Task: estimate the r²SCAN result for In replacing P near the interface of Al2O3 on In-terminated InP(001) (4.7 Å into the InP from interface 2, the lower cation-terminated (001) face of InP against Al2O3, at a site bonded to 4 In) (remark: one site in one model; one charge is only metastable; the same calculation in HSE06 missed its lab check).
Answer: transition level above valence band of InP (-1/-2) 1.18 eV